Calculated properties

r2SCAN+rVV10 gives HfCl4 adsorbed on a full inhibitor layer of FC6H4NH2 (bound by FC6H4NH2 → C6H5NF* + ½ H2; 5.4 per nm²) on clean Cu(111) (1.48 nm² of surface per supercell) a shortest distance from the molecule's Hf to an inhibitor's F of 2.57 Å, a height of the precursor's Hf above the undisturbed layer's top heavy atom of 2.3 Å and a net Bader charge of the adsorbed molecule of 0.03 e.